Computed values

crystal & space group & case & method & result \\
\hline
BaSrOsH$_6$ & F$\bar{4}$3m & - & HISS & hole mass (harmonic mean over directions) 3.855 m_e; shear modulus (Hill average) 27.61 GPa; Young's modulus (Hill average) 70.34 GPa; highest zone-centre vibration of the computed cell 1903 cm⁻¹; energy of mixing from Ba2OsH6 and Sr2OsH6 in the Fm-3m structure 14.30 meV/atom; Poisson's ratio (Hill average) 0.274 \\
HfPtNiZn & F$\bar{4}$3m & +2% biaxial strain in the (111) plane, other dimensions held & PET-OMat-S (machine-learned potential) & lowest optical phonon at the zone centre (negative if imaginary) 76.01 cm⁻¹ \\